Simulation summary

[r2SCAN] gallium arsenide, (Be_Ga–O_As) defect complex, charge 0, C3v symmetry, local vibrational mode: the highest of 3, 2-fold degenerate: harmonic wavenumber ν̃ = 561 1/cm, harmonic vibrational frequency (64-site supercell, single k-point) = 567 1/cm